DFT results

When NaSrBr3 (R-3) is calculated with r2SCAN+rVV10, the net magnetic moment μ is 0.00 Bohr magnetons per atom.

We ran r2SCAN+rVV10 on Cu2CdCl4 (I-4, #82) and found that its net magnetic moment μ is 0.00 Bohr magnetons per atom.

When NaFeF6 (P42nm, #102) is calculated with r2SCAN+U (remark: the magnetic order is undecided), the net magnetic moment μ is 0.38 Bohr magnetons per atom.

We ran r2SCAN+rVV10 on TlAgI2 (I4/mcm, #140) and found that its net magnetic moment μ is 0.00 Bohr magnetons per atom.

When CaAl2C2 (P-3m1) is calculated with r²SCAN, the net magnetic moment μ is 0.00 Bohr magnetons per atom.

We ran r2SCAN+rVV10 on ordered TaI3.5Br0.5 (Cm, #8) and found that its net magnetic moment μ is 0.00 Bohr magnetons per atom.

We ran r²SCAN on LuB2C4 (Pmma, #51) and found that its net magnetic moment μ is 0.00 Bohr magnetons per atom.

When RhOF (Pmn21, #31) is calculated with r²SCAN, the net magnetic moment μ is 0.00 Bohr magnetons per atom.

We ran GGA-PBE on L10 MnIr (P4/mmm) and found that its net magnetic moment μ is 0.00 Bohr magnetons per atom.

When CsNaLa2O4 (P21/m) is calculated with r2SCAN+rVV10, the net magnetic moment μ is 0.00 Bohr magnetons per atom.

We ran r²SCAN on Y2MnCoC2 (P42/mnm, #136) and found that its net magnetic moment μ is 0.00 Bohr magnetons per atom.

We ran r²SCAN on BaSc(BO3)(CO3) (P21/m, #11) and found that its net magnetic moment μ is 0.00 Bohr magnetons per atom.

When YBe2F7 (C2/m) is calculated with r²SCAN, the net magnetic moment μ is 0.00 Bohr magnetons per atom.

We ran GGA-PBE on CsBaSnSbTe2 (Cmcm) and found that its net magnetic moment μ is 0.00 Bohr magnetons per atom.

When magnesium polonide (P63mc, #186) is calculated with r²SCAN, the net magnetic moment μ is 0.00 Bohr magnetons per atom.

When Ba2Pd12In5 (R-3m, #166) is calculated with r²SCAN, the net magnetic moment μ is 0.00 Bohr magnetons per atom.

When Hg3Te2Br2 (R32) is calculated with optB86b-vdW, the net magnetic moment μ is 0.00 Bohr magnetons per atom.

When Lu2AuO2Br3 (P21/m) is calculated with r²SCAN, the net magnetic moment μ is 0.00 Bohr magnetons per atom.

When CuPdTi2Se4 (C2/m, #12) is calculated with r2SCAN+rVV10 (remark: the magnetic order is undecided), the net magnetic moment μ is 0.11 Bohr magnetons per atom.

We ran r2SCAN+D4 on (Se3S3)(Cl2)3 (R3, #146) and found that its net magnetic moment μ is 0.00 Bohr magnetons per atom.

We ran r2SCAN+U+rVV10 on tetragonal perovskite bismuth cobaltite and found that its net magnetic moment μ is 0.00 Bohr magnetons per atom.

When Mn2MoAl (Fm-3m, #225) is calculated with BEEF-vdW, the net magnetic moment μ is 0.26 Bohr magnetons per atom.

When TaMo2N3 (P-6m2, #187) is calculated with GGA-PBE, the net magnetic moment μ is 0.00 Bohr magnetons per atom.

When NaFe2O4 (P-1, #2) is calculated with r²SCAN, the net magnetic moment μ is 0.14 Bohr magnetons per atom.